{"formula": "AlCdAg6", "sg": "P4/mmm", "xc": "HSE06", "remark": "doubtful: the cells may differ in a second way, such as a distortion that only some of them made, so their differences needn't come from the stated change", "lowest optical phonon frequency at Γ (imaginary shown as negative) [cm^-1]": 76.28}
{"formula": "ZnCd3Mg2O6", "sg": "P2/m", "xc": "PBEsol", "lowest optical phonon frequency at Γ (imaginary shown as negative) [cm^-1]": -77.44}
{"formula": "ordered Cd0.5Zn0.5Se", "sg": "P3m1", "xc": "PBEsol+D3(BJ)", "lowest optical phonon frequency at Γ (imaginary shown as negative) [cm^-1]": 36.69}
{"formula": "HgAt2", "sg": "I-42d", "xc": "LDA", "lowest optical phonon frequency at Γ (imaginary shown as negative) [cm^-1]": 19.59}
{"formula": "Rh8HfAg3", "sg": "P3m1", "xc": "PBEsol", "lowest optical phonon frequency at Γ (imaginary shown as negative) [cm^-1]": -66.30}
{"formula": "ZrGeSi2O8", "sg": "Pm", "xc": "MACE-MPA-0 (machine-learned potential)", "lowest optical phonon frequency at Γ (imaginary shown as negative) [cm^-1]": 144.9}
{"formula": "Ni2Ti3Si3Ge", "sg": "Cm", "xc": "PET-OMat-S (machine-learned potential)", "lowest optical phonon frequency at Γ (imaginary shown as negative) [cm^-1]": 93.56}
{"formula": "zirconium silicon sulfide", "sg": "P4/nmm", "case": "(110) plane strained biaxially by -1%", "xc": "PET-OMat-S+D3(BJ) (machine-learned potential)", "lowest optical phonon frequency at Γ (imaginary shown as negative) [cm^-1]": 139.3}
{"formula": "PbFe2La", "sg": "P6_3/mmc", "xc": "PBEsol", "lowest optical phonon frequency at Γ (imaginary shown as negative) [cm^-1]": -56.34}
{"formula": "U2CoC2", "sg": "I4/mmm", "xc": "LDA", "lowest optical phonon frequency at Γ (imaginary shown as negative) [cm^-1]": 82.95}
{"formula": "ScGd2O2", "sg": "I4/mmm", "xc": "PET-OMat-S (machine-learned potential)", "lowest optical phonon frequency at Γ (imaginary shown as negative) [cm^-1]": 76.45}
{"formula": "Mn2IrCo2PtAl2", "sg": "Imma", "xc": "SevenNet-l3i5 (machine-learned potential)", "lowest optical phonon frequency at Γ (imaginary shown as negative) [cm^-1]": 57.06}